Simulation summary

Task: estimate the transition-state theory on HSE06-D3(BJ)//r²SCAN+rVV10 result for the reaction GeH4(g) + Cl* → GeH3* + HCl(g) (exchange with a surface group; the two bonds swap partners) at a surface Si atom on chlorine-passivated silicon (111) surface (1.15 nm² cell) (remark: not checked against measurements).
Answer: log10 of the reaction rate per free site (s⁻¹) from the gas phase at 1 Torr and 400 °C -19.6, log10 of the reaction rate per free site (s⁻¹) from the gas phase at 1 Torr and 600 °C -14.3, log10 of the reaction rate per free site (s⁻¹) from the gas phase at 1 Torr and 800 °C -11.0 and log10 of the reaction rate per free site (s⁻¹) from the gas phase at 1 Torr and 1000 °C -8.7

Q: What does transition-state theory on HSE06-D3(BJ)//r²SCAN+rVV10 with a CCSD(T) cluster correction give for the etch step (*O)3Si(CH3) + HCl(g) → (*O)3SiCl + CH4(g) (HCl replacing CH3) on non-crystalline SiO<sub>2</sub> carrying 4.1 Si-CH<sub>3</sub> moieties per nm² (at the Si that starts bonded to O at 1.61, O at 1.64, O at 1.66 and C at 1.84 Å, whose 1.84 Å bond breaks, 1.45 nm² cell) (remark: r2SCAN+rVV10 missed its lab check on barriers; may include the release of crowding strain; one patch of a glass that a learned potential made; one site of one small amorphous model)?
A: The log10 of the reaction rate per free site in s⁻¹ from the gas phase at 1 Torr and 25 °C is -33.8, the log10 of the reaction rate per free site in s⁻¹ from the gas phase at 1 Torr and 250 °C is -18.1, the log10 of the reaction rate per free site in s⁻¹ from the gas phase at 1 Torr and 600 °C is -9.7, the log₁₀ of the surface reaction rate constant k (s⁻¹) from the adsorbed state at 25 °C is -29.9, the log₁₀ of the surface reaction rate constant k (s⁻¹) from the adsorbed state at 250 °C is -12.0 and the log₁₀ of the surface reaction rate constant k (s⁻¹) from the adsorbed state at 600 °C is -2.5.